Computed values

## GaPd₅P (P4/mmm), Zn substituting for Ga, 1 in 4
HSE06 hybrid DFT results
D(E) averaged from about 0.4 eV below to about 0.4 eV above EF: 0.139 states/eV per atom

## Heusler Fe₂MnSi
mBEEF results
D(E) averaged from about 0.4 eV below to about 0.4 eV above EF: 0.718 states/eV per atom
DOS spin polarization near EF: 98.67 %
largest atomic spin magnetic moment: 2.934 μB